Calculated properties

Task: estimate the DFT-PBEsol result for ZnCa₃O (Pm3̄m).
Answer: crystal density 3.09 g cm⁻³, formation energy with respect to competing phases 56 meV per atom and D(EF) 0.63 per eV per atom

Task: estimate the HSE06 with spin-orbit coupling result for MgCuKTe₂ (P3m1).
Answer: calculated band gap 1.74 eV

Q: What does DFT-r2SCAN give for a (112̄2)-oriented surface of LaSiAsO₆ (P312)?
A: The surface energy per unit area is 1.05 J m⁻².

Task: estimate the RPA on RPBE's orbitals, for r2SCAN+rVV10's lowest face result for zinc-blende BeSe (F-43m).
Answer: RPA surface energy 0.70 J m⁻²

Task: estimate the DFT-r2SCAN result for a (110)-oriented surface of NiCaGe₃ (Pm3̄n) (treated as non-magnetic).
Answer: workfunction 3.52 eV

Task: estimate the r2SCAN+U result for a (100)-oriented surface of V₄Mn₃Ni₃O₁₆ (C222₁) (remark: may be polar).
Answer: surface energy per unit area 1.09 J m⁻²

Q: What does DFT-r2SCAN give for ReMg₂N₃ (C2/c)?
A: The formation energy is -0.64 eV/atom.

Q: What does DFT-r2SCAN give for Zr3(CN2)N3 (R3m)?
A: The crystal density is 5.23 g cm⁻³, the formation energy with respect to competing phases is 179 meV per atom, the atomization energy per atom is 6.67 eV/atom and the D(EF) is 0.10 per eV per atom.